tantalum(V) oxide (space group Cmmm) (+4.5% uniaxial strain parallel to [001]) was studied in PBE, where its E_strained − E_unstrained equals 53.12 meV atom⁻¹ and its uniaxial stress (+ tensile, − compressive) equals 25.54 GPa.
W3Mo (space group R-3m) was studied in vdW-DF-C09, where its DOS near E_F (about ±0.2 eV) equals 0.496 states/eV per atom and its mean magnitude of the group velocity on the Fermi surface equals 7.837 10⁵ m/s.